monoclinic ordered In₀.₁₂₅Al₀.₈₇₅N (space group No. 8), Ca_Al center, an ordered alloy, on the 2a site with 4 N neighbours at a mean 1.91 Å; r2SCAN with HSE06 band edges + a polaron self-interaction correction (remark: the host's gap may be too narrow; this method missed its lab check); acceptor level (0/-1) above E_v: 1.18 eV; acceptor level (0/-1) below E_c: 3.35 eV
H_i in a-In-Zn-O (In:Zn = 1:1); HSE06 (relaxed in HSE06) (remark: a learned potential made the glass; not checked against measurements; in r2SCAN it would probably ionise first at some sites; a larger cell would probably lower r2SCAN's barrier at some sites); standard deviation among sites of the lowest barrier to a single H jump between cations, q = -1: 0.34 eV
H-transfer step from adsorbed NH₂ to the Ir(111) surface, NH₂* → NH* + H*; rev-vdW-DF2; d(N–H) at the transition state for the bond being cleaved: 1.36 Å; ν_imag of the transition state (magnitude, slab frozen): 1123 1/cm; net atomic Bader charges summed over the adsorbate in the transition state: -0.35 e; ZPVE correction to the forward barrier height: -0.19 eV
α-quartz silicon(IV) oxide (space group No. 154), Cuᵢ center, charge +2, spin 1/2, about C1 symmetry, nucleus: O with 2 Si at 1.68 to 1.69 Å and 1 Cu at 1.89 Å, 1.89 Å from the atom with the most spin, mean of 2 alike; HSE06; ¹⁷O HFC principal value A_ii (lowest in magnitude): -18.5 MHz; ¹⁷O HFC principal value A_ii (second largest in magnitude): -18.6 MHz; largest-magnitude principal value of the ¹⁷O hyperfine tensor: -51.0 MHz; core correction A_1c to the ¹⁷O Fermi-contact hyperfine coupling: 7.63 MHz
anatase-type TiO₂ with Sn occupying 4 of the Ti sites in 8 formula units, one quasi-random cell, stress-free, space group P2221, the ideal anatase cell's axes a ≤ b, single domain at 0 K and fixed strain; r2SCAN+rVV10 with PBEsol's Born charges and ε∞ (remark: this method missed its lab check); smallest eigenvalue of the static dielectric tensor: 14.2; intermediate principal static dielectric constant: 52.3; largest principal static dielectric constant: 74.9
SO₂ precursor or reactant on a fluorinated monoclinic HfO₂(1̄11) surface with 18.3 fluorine atoms per nm², coverage 0.76 per nm², intact; ωB97M-V//r2SCAN+rVV10 (remark: not checked against measurements; the surface is metastable, as it has a lower form; a bond of the surface opens); E_ads (negative for stable adsorption): -0.73 eV
clean (0001) face of Al₂O₃ in the alpha phase, surface O atom (bonded to 5 Al; 2.1 Å below the adsorbate-free surface's top heavy atom; one of 3 alike) beside reacted SiMeCl3 (split into CH3Cl2Si (on Al and O) and Cl (on Al)), coverage 0.73 per nm²; HSE06 ΔSCF on r2SCAN+rVV10 geometries (remark: its lab check passed, but had no case like this; other products may be lower); O 1s XPS peak position on a binding-energy scale zeroed at the adsorbate-free surface's vacuum level and calibrated with one measured line: 535.85 eV; O 1s binding energy shift relative to the substrate peak: 0.61 eV
Al(100) slab, initially bare, with O surface coverage of 25.1 atoms per square nanometre, 1.27 nm² cell; rev-vdW-DF2//r2SCAN+rVV10 (remark: a rebuilt layer, which a real surface needn't reach; r2SCAN+rVV10 missed its lab check on level shifts); work function Φ: 3.60 eV; change in work function from the unmodified surface: -0.83 eV
pair of neutral Br and Cd atoms in vacuum, lowest electronic state found, head-on collision, by centre-of-mass energy; scalar-relativistic MP2 (remark: not checked against measurements); internuclear separation at closest approach for E = 1 eV: 1.960 Å; internuclear separation at closest approach for E = 3 eV: 1.853 Å; internuclear separation at closest approach for E = 10 eV: 1.655 Å; internuclear separation at closest approach for E = 30 eV: 1.419 Å; internuclear separation at closest approach for E = 100 eV: 1.141 Å; internuclear separation at closest approach for E = 300 eV: 0.908 Å
nitrogen substituting for oxygen in amorphous gallium zinc oxide with Ga:Zn = 1:5, at an O site originally bonded to Ga at 1.80 Å, Ga at 1.82 Å, Zn at 1.96 Å; HSE06 (remark: a learned potential made the glass; not checked against measurements, and a related check on crystals missed; one site in one model; includes a lasting rearrangement of the glass); transition level (+1/-1) above E_v: 1.40 eV
solid W(NtBu)2(py)2Cl2, molecular crystal, space group Pna21, 4 formula units per primitive cell; r2SCAN-D4//rev-vdW-DF2 (remark: the same calculation in rev-vdW-DF2 missed its lab check on differences between like compounds); static energy of sublimation ΔE_sub, phonons and molecular vibrations excluded: 142.6 kJ/mol; ΔH_sub(298 K) estimated as ΔE_static − 2RT: 137.7 kJ/mol; D4 term of the sublimation energy excluding zero-point and thermal effects: 87.7 kJ/mol
amorphous TiO2 with 4.1 OH per nm², reaction O-[C6H11]* + MoO2Cl2 → O-MoOCl2(O[C6H11])* at a full inhibitor layer of 3-hexyne (bound by hexyne + H* → C6H11*; 2.7 per nm²), 1.46 nm² cell, gas at 10 Pa; transition-state theory on rev-vdW-DF2//r2SCAN+rVV10 (remark: not checked against measurements; an unconfirmed saddle; one patch of a glass that a learned potential made; with estimated vibrations); log10(k/s⁻¹) from the adsorbed state at 400 °C: 5.5